Pd$_{2}$AuAg (P2/m), Zn$_\text{Pd}$ (next to 2 Ag, 4 Au and 6 Pd), 1/16 substitution by PBE -> density of states within about 0.4 eV of the Fermi energy 0.480 states/eV per atom
YNbV$_{5}$Sn$_{6}$ (Cmm2) by SCAN -> density of states within about 0.4 eV of the Fermi energy 0.542 states/eV per atom
BAlN$_{2}$ (11-20) surface (P3m1), 7.1 Å slab by MS2 -> calculated minimum vertical band gap 2.698 eV
WMoS3O (Amm2) by PET-MAD-S 1.6 (machine-learned potential) (remark: doubtful: the cell and its end members may not have kept one structure) -> mixing enthalpy with respect to Cmmm WMoO$_{4}$ and Cmmm WMoS$_{4}$ 106.9 meV/atom